Si₂N₂O (amorphous), one Kr atom, at one cell's bottleneck, in a ring of 6 Si, 3 N and 3 O atoms, centred 1.46 Å from the nearest atom of the undisturbed glass, closest contact Kr to Si 2.24 Å
functional: PBE0-D3(BJ) on r²SCAN+rVV10 geometries
remark: not checked against measurements; a learned potential made the glass; bonds of the glass change; counted from a lower form of the glass
barrier to diffusion (highest point of the easiest path through the glass, relative to the lowest site): 6.89 eV

a-SiBCN containing 8 at.% H (Si₂₈B₂₄N₅₄C₈H₁₀ cell), one CH4 molecule
functional: r²SCAN+rVV10
remark: not checked against measurements; the glass is a bond-switching model; for the intact gas, which may also react with the glass; in some cells counted from a lower form of the glass
barrier to diffusion (highest point of the easiest path through the glass, relative to the lowest site, median over 5 cells): 2.30 eV
barrier to diffusion with zero-point energy (highest point of the easiest path through the glass, relative to the lowest site, median over 5 cells): 2.40 eV

amorphous hydrogenated silicon carbonitride (a-SiCN:H) containing 21 at.% hydrogen (Si₄₆N₃₂C₂₆H₂₈ model), one HCl molecule
functional: PBE0-D3(BJ) on r²SCAN+rVV10 geometries
remark: not checked against measurements; the glass is a bond-switching model; for the intact gas, which may also react with the glass; may be too low, as a cell with no path isn't counted; in some cells counted from a lower form of the glass
barrier to diffusion (highest point of the easiest path through the glass, relative to the lowest site, median from one cell): 1.41 eV

Al₂O₃ (amorphous), one Ar atom
functional: r²SCAN on r²SCAN+rVV10 geometries
remark: not checked against measurements; a learned potential made the glass; in some cells the gas only turns or shifts at the saddle, or a lower path may be missing, or counted from a lower form of the glass
barrier to diffusion (highest point of the easiest path through the glass, relative to the lowest site, median over 5 cells): 3.81 eV